Calculated properties

* SrHg2O2Cl2 (P21/c), at 600 K: r²SCAN cubic-to-harmonic force ratio in percent at classical thermal displacements 27, 4ph percentage of the scattering rate of heat-carrying modes 16, percentage of lattice thermal conductivity from wave-like tunnelling 37
* O'3-NaMnO2, temp. 600 K: r2SCAN+U cubic-to-harmonic force ratio in percent at classical thermal displacements 22, 4ph percentage of the scattering rate of heat-carrying modes 25, percentage of lattice thermal conductivity from wave-like tunnelling 6
* Ba2RuO2Se2 (C2/m), at 600 K: r²SCAN cubic-to-harmonic force ratio in percent at classical thermal displacements 30, 4ph percentage of the scattering rate of heat-carrying modes 13, percentage of lattice thermal conductivity from wave-like tunnelling 6
* MgTiIrGa intermetallic (F-43m), temp. 300 K: r²SCAN cubic-to-harmonic force ratio in percent at classical thermal displacements 13, 4ph percentage of the scattering rate of heat-carrying modes 5, percentage of lattice thermal conductivity from wave-like tunnelling 3
* HfTe3 (P21/m), at 300 K: r2SCAN+rVV10 cubic-to-harmonic force ratio in percent at classical thermal displacements 19, 4ph percentage of the scattering rate of heat-carrying modes 5, percentage of lattice thermal conductivity from wave-like tunnelling 2
* barium copper telluride (BaCu2Te2) (Pnma), temp. 300 K: r2SCAN+rVV10 cubic-to-harmonic force ratio in percent at classical thermal displacements 25, 4ph percentage of the scattering rate of heat-carrying modes 32, percentage of lattice thermal conductivity from wave-like tunnelling 39
* Ba3Rh2MoO9 (P63/mmc), at 600 K: r²SCAN cubic-to-harmonic force ratio in percent at classical thermal displacements 20, 4ph percentage of the scattering rate of heat-carrying modes 13, percentage of lattice thermal conductivity from wave-like tunnelling 22
* Ca5Ga6O14 (Cmc21), at 300 K: r²SCAN cubic-to-harmonic force ratio in percent at classical thermal displacements 17, 4ph percentage of the scattering rate of heat-carrying modes 13, percentage of lattice thermal conductivity from wave-like tunnelling 33
* 2H-AgFeO2 (P63/mmc), temp. 600 K: r2SCAN+U cubic-to-harmonic force ratio in percent at classical thermal displacements 25, 4ph percentage of the scattering rate of heat-carrying modes 20, percentage of lattice thermal conductivity from wave-like tunnelling 3
* RbCaBr3 (Pnma), at 300 K: r2SCAN+rVV10 cubic-to-harmonic force ratio in percent at classical thermal displacements 28, 4ph percentage of the scattering rate of heat-carrying modes 21, percentage of lattice thermal conductivity from wave-like tunnelling 31
* manganese indium chromium oxide (MnInCrO4) (Imma), temp. 300 K: r2SCAN+U cubic-to-harmonic force ratio in percent at classical thermal displacements 16, 4ph percentage of the scattering rate of heat-carrying modes 4, percentage of lattice thermal conductivity from wave-like tunnelling 1
* NiP2S6 (C2), temp. 300 K: r2SCAN+rVV10 cubic-to-harmonic force ratio in percent at classical thermal displacements 16, 4ph percentage of the scattering rate of heat-carrying modes 5, percentage of lattice thermal conductivity from wave-like tunnelling 1